DFT results

We ran DFT (PBEsol) on a (001)-oriented Mg2Au2Ag3 surface (C2/m, monoclinic) (film 12.9 angstroms in thickness) and found that its surface energy is 1.20 J/m^2.
When a (001)-oriented BaMoO4 surface (P2_1/m, monoclinic) (film 14.9 angstroms in thickness) is calculated with DFT-LDA (remark: doubtful: it includes the strain energy of another functional's geometry), the surface energy is 0.37 J/m^2.
We ran DFT (PBEsol) on a (110)-oriented Ga2PSb surface (I-42d, tetragonal) (film 4.1 angstroms in thickness) and found that its surface energy is 0.55 J/m^2.
We ran hybrid DFT (HSE06) on a (100)-oriented BeZn2SSe2 surface (Imm2, orthorhombic) (film 3.8 angstroms in thickness) and found that its surface energy is 0.28 J/m^2.
When a (110)-oriented VRuCoGa surface (F-43m, cubic) (film 4.1 angstroms in thickness) is calculated with DFT-LDA (remark: doubtful: it includes the strain energy of another functional's geometry), the surface energy is 2.29 J/m^2.
We ran DFT (r2SCAN) on a (010)-oriented Na2UO3 surface (C2/m, monoclinic) (film 5.1 angstroms in thickness) and found that its surface energy is 1.22 J/m^2.
We ran hybrid DFT (HSE06) on a (10-10)-oriented BaTlSb surface (P6_3mc, hexagonal) (film 12.6 angstroms in thickness) (remark: doubtful: it includes the strain energy of another functional's geometry) and found that its surface energy is 0.64 J/m^2.
We ran MACE-MPA-0 (machine-learned potential) on a (010)-oriented double perovskite Ca2AlNbO6 surface (film 5.4 angstroms in thickness) (remark: doubtful) and found that its surface energy is 0.99 J/m^2.
When the (001) surface of HfTi2GeO8 (Immm) (9.8 Å film) is calculated with DFT (PBEsol), the surface energy is 0.83 J/m^2.
We ran DFT (r2SCAN) on a (0001)-oriented Ir2In3 surface (P-3m1, trigonal) (film 11.0 angstroms in thickness) and found that its surface energy is 1.12 J/m^2.
We ran DFT (PBEsol) on a (010)-oriented WMo2Ge6 surface (Immm, orthorhombic) (film 12.3 angstroms in thickness) and found that its surface energy is 1.76 J/m^2.
We ran MACE-MPA-0 (machine-learned potential) on a (110)-oriented FeZn surface (P4/mmm, tetragonal) (film 5.4 angstroms in thickness) and found that its surface energy is 1.49 J/m^2.
When a (10-11)-oriented BaFe2H6 surface (P6/mmm, hexagonal) (film 6.2 angstroms in thickness) is calculated with r²SCAN+rVV10 (remark: doubtful: it includes the strain energy of another functional's geometry), the surface energy is 0.77 J/m^2.
We ran DFT (r2SCAN) on a (100)-oriented Sr2Ga3 surface (Fdd2, orthorhombic) (film 7.8 angstroms in thickness) and found that its surface energy is 0.69 J/m^2.
When a (10-10)-oriented Ba2Pt2Al surface (R-3m, rhombohedral) (film 7.5 angstroms in thickness) is calculated with DFT (PBEsol), the surface energy is 0.78 J/m^2.
When a (010)-oriented Cs2SrPb2Se4 surface (C2/m, monoclinic) (film 8.6 angstroms in thickness) is calculated with HSE03 (remark: doubtful: it includes the strain energy of another functional's geometry), the surface energy is 0.31 J/m^2.